[DFT (PBEsol)] CoCu2O4Pb [P4/mmm]: wavenumber of the lowest-lying optical phonon at the Brillouin zone centre (negative if imaginary) = 31.68 cm-1
[DFT (r2SCAN)] Cu3ORbSe [P3m1]: wavenumber of the lowest-lying optical phonon at the Brillouin zone centre (negative if imaginary) = 61.36 cm-1
[MACE-MPA-0 (machine-learned potential)] MoCo2 [Cmcm], at 5 GPa: wavenumber of the lowest-lying optical phonon at the Brillouin zone centre (negative if imaginary) = 100.3 cm-1
[hybrid DFT (HSE06)] Bi3GaHf2 [P-4m2]: wavenumber of the lowest-lying optical phonon at the Brillouin zone centre (negative if imaginary) = 58.55 cm-1
[r²SCAN+rVV10] CrF6InPb [P3]: wavenumber of the lowest-lying optical phonon at the Brillouin zone centre (negative if imaginary) = 47.83 cm-1
[DFT (PBEsol)] ZnAl2O4 spinel [Fd-3m], -2.25% uniaxial strain along [111]: wavenumber of the lowest-lying optical phonon at the Brillouin zone centre (negative if imaginary) = 188.4 cm-1, average high-frequency dielectric constant = 3.473, mean long-wavelength refractive index = 1.864, birefringence (n_e − n_o) = -0.017; vs expt.: unstrained ZnAl2O4 (spinel, Fd-3m): refractive index = 1.805 (at 589 nm, artificial)
[PET-MAD-S 1.6 (machine-learned potential)] SbSc3 [Pm-3n]: wavenumber of the lowest-lying optical phonon at the Brillouin zone centre (negative if imaginary) = 93.36 cm-1
[PET-OMat-S+D3(BJ) (machine-learned potential)] AgAlS4Sn [I-4]: wavenumber of the lowest-lying optical phonon at the Brillouin zone centre (negative if imaginary) = 50.03 cm-1, κ_l,avg (300 K) = 2.252 W/(m·K), κ_lat ⊥ c at 300 K = 2.248 W/(m·K), phonon thermal conductivity along the c-axis at 300 K = 2.261 W/(m·K), κ_l,avg (300 K, no isotope scattering) = 2.276 W/(m·K)
[HSE06+D3(BJ)] Br6F3Lu2Y [C2/m], [001] axis strained uniaxially by +1%: wavenumber of the lowest-lying optical phonon at the Brillouin zone centre (negative if imaginary) = 40.15 cm-1
[DFT (PBEsol)] Ir3MgV2 [P4/mmm]: wavenumber of the lowest-lying optical phonon at the Brillouin zone centre (negative if imaginary) = 74.23 cm-1
[PET-OMAD-S (machine-learned potential)] hexagonal PtSn, biaxial ε_∥ = +1.6%, (11-20) plane: wavenumber of the lowest-lying optical phonon at the Brillouin zone centre (negative if imaginary) = 76.53 cm-1
[hybrid DFT (HSE06)] HfPd2 [P6/mmm]: wavenumber of the lowest-lying optical phonon at the Brillouin zone centre (negative if imaginary) = -68.07 cm-1
[DFT (r2SCAN)] AlAs2In3Sb2 [P3m1], pressurized to 6 GPa: wavenumber of the lowest-lying optical phonon at the Brillouin zone centre (negative if imaginary) = 15.72 cm-1
[DFT (PBEsol)] Rh2PdZn3 [P4/mmm], +0.5% biaxial strain in the (100) plane: wavenumber of the lowest-lying optical phonon at the Brillouin zone centre (negative if imaginary) = 106.6 cm-1
[DFT (PBEsol)] AlGa2N3 [P3m1], [0001] axis strained uniaxially by +1.5%: wavenumber of the lowest-lying optical phonon at the Brillouin zone centre (negative if imaginary) = 121.2 cm-1, κ_l,avg (300 K) = 120.4 W/(m·K), κ_lat ⊥ c at 300 K = 136.6 W/(m·K), phonon thermal conductivity along the c-axis at 300 K = 88.11 W/(m·K), κ_l,avg (300 K, no isotope scattering) = 132.9 W/(m·K)
[SevenNet-0 (machine-learned potential)] As3Ga2In2Sb [P3m1], pressurized to 2 GPa: wavenumber of the lowest-lying optical phonon at the Brillouin zone centre (negative if imaginary) = 26.96 cm-1
[SevenNet-l3i5 (machine-learned potential)] Ca2LaNiSr [P4/mmm], biaxial ε_∥ = -0.75%, (100) plane: wavenumber of the lowest-lying optical phonon at the Brillouin zone centre (negative if imaginary) = -39.10 cm-1
[DFT (PBEsol)] BSi2As [I-42d]: wavenumber of the lowest-lying optical phonon at the Brillouin zone centre (negative if imaginary) = 143.2 cm-1
[DFT (r2SCAN)] Ta2V5 [I4/mmm], on the lattice of Ta2Nb5: wavenumber of the lowest-lying optical phonon at the Brillouin zone centre (negative if imaginary) = 18.43 cm-1
[GFN1-xTB (tight binding)] Al2As2InP [I-4m2]: wavenumber of the lowest-lying optical phonon at the Brillouin zone centre (negative if imaginary) = 25.57 cm-1
[DFT (PBEsol)] ordered Mg0.75Cd0.25Te [P-43m]: wavenumber of the lowest-lying optical phonon at the Brillouin zone centre (negative if imaginary) = 40.97 cm-1, κ_l,avg (300 K) = 5.617 W/(m·K), κ_l,avg (300 K, no isotope scattering) = 5.725 W/(m·K)
[DFT (PBEsol)] N4VW3 [Pm]: wavenumber of the lowest-lying optical phonon at the Brillouin zone centre (negative if imaginary) = 98.74 cm-1
[HSE06+D3] dry ice (CO2), pressurized to 4 GPa: wavenumber of the lowest-lying optical phonon at the Brillouin zone centre (negative if imaginary) = 92.23 cm-1
[rev-vdW-DF2] AuPS2 [Pm], biaxial ε_∥ = +2%, (100) plane: wavenumber of the lowest-lying optical phonon at the Brillouin zone centre (negative if imaginary) = 77.55 cm-1